Q: What does r²SCAN+rVV10 give for a sheet of MoVSe2Te2 in Pm (3 layers)?
A: The near-Fermi-level density of states (DOS, window half-width ≈ 0.2 eV) is 0.357 states/eV per atom, the spin polarization ratio near the Fermi energy is -46.81 % and the maximum spin magnetic moment on a single atom is 1.083 μ_B.

Task: estimate the r²SCAN+SOC result for a cubic neptunium monotelluride(110) slab in Fm-3m (10.8 Å thin film) (remark: doubtful).
Answer: near-Fermi-level density of states (DOS, window half-width ≈ 0.2 eV) 0.831 states/eV per atom

Q: What does r²SCAN-L give for orthorhombic TiIr2 in Cmmm?
A: The near-Fermi-level density of states (DOS, window half-width ≈ 0.2 eV) is 0.604 states/eV per atom.

Task: estimate the LDA result for a tetragonal SrMgPdSi2(100) slab in I-4m2 (4.2 Å thin film) (remark: doubtful).
Answer: near-Fermi-level density of states (DOS, window half-width ≈ 0.2 eV) 0.522 states/eV per atom